DFT results

## Ba2HgS3 [Pnma]
HSE06 results
theoretical min. direct gap: 2.32 eV
theoretical band gap including spin-orbit coupling: 2.30 eV

## K₂S₃O₆ [Pnma, no. 62]
r2SCAN results
density: 2.33 g cm⁻³
decomposition energy ΔEd (compound minus competing phases): 41 meV/atom
E_coh: 4.11 eV atom⁻¹
experimental value: density = 2.32 g/cm³ (K5_1 type)

## Li2Cd2O3 [R-3m]
HSE06 results
theoretical min. direct gap: 2.46 eV

## Ba₃Nb₂O₂(PO₄)₄ [P1̄, no. 2], (001) surface
r2SCAN+rVV10 results
E_surf: 0.53 J m-2

## Ta2Ni3Ga [P63/mmc], (20-21) surface
r2SCAN results
E_surf: 2.52 J m-2

## POClF₂ [Pnma, no. 62], (102) surface
r2SCAN+rVV10 results
E_surf: 0.11 J m-2

## Fe₃Co₇ [P4/mmm, no. 123]
r2SCAN results
formation energy from the elements: -0.13 eV atom⁻¹

## ZrTiCr4 [P-3m1]
PBEsol+DMFT at 600 K with a fixed double counting results
magnetic-ion PDOS normalized to the total DOS at the poorer DMFT gap edge (0 when the gap is absent or determined by a wide band): 0.00 %

## ZrPdPb [P6₃/mmc, no. 194], (112̄4) surface
r2SCAN results
remark: perhaps lowered by a distortion
E_surf: 1.12 J m-2

## Y₅Ti₃N₈ [R3̄m, no. 166]
r2SCAN results
bulk modulus K: 204 GPa

## MoF₃ [R3̄c, no. 167]
r2SCAN+U results
formation energy from the elements: -2.79 eV atom⁻¹

## LaTh₃Bi₄ [Cmmm, no. 65]
r2SCAN results
density: 9.98 g cm⁻³
decomposition energy ΔEd (compound minus competing phases): 1 meV/atom
E_coh: 4.76 eV atom⁻¹
DOS(EF): 0.68 per eV per atom

## ZnCoSi₂O₆ [C2/c, no. 15]
r2SCAN+U results
rigidity modulus: 58 GPa
Young's modulus E: 147 GPa

## Ti₃Sn [Pm3̄m, no. 221], (211) surface
r2SCAN results
E_surf: 1.68 J m-2

## DyNiGa [Pnma, no. 62]
r2SCAN results
remark: 4f moments left out
magnetic moment: 0.00 μB per atom

## LiAl₅S₈ [F4̄3m, no. 216]
AFQMC on cohesion (with the RPA's size correction) results
atomisation energy per atom calculated with AFQMC: 4.51 eV atom⁻¹
ratio of the correlation contribution to the total cohesive energy: 35.9 %